[LDA] Mo3SSe4Te (Cm), sheet, 1 monolayer (remark: doubtful): electron affinity = 4.27 eV
[PBEsol+D3(BJ)] ordered Al0.2In0.8As0.6Sb0.4 (Cm): energy of formation = -0.11 eV/atom
[rev-vdW-DF2] MoSSe (P-6m2): lattice constant a = 3.232 Å, lattice constant c = 12.68 Å
[r2SCAN] ordered Cd0.4Hg0.6Se0.4Te0.6(010) surface (Cm), film thickness 6.9 Å: ionization energy = 5.38 eV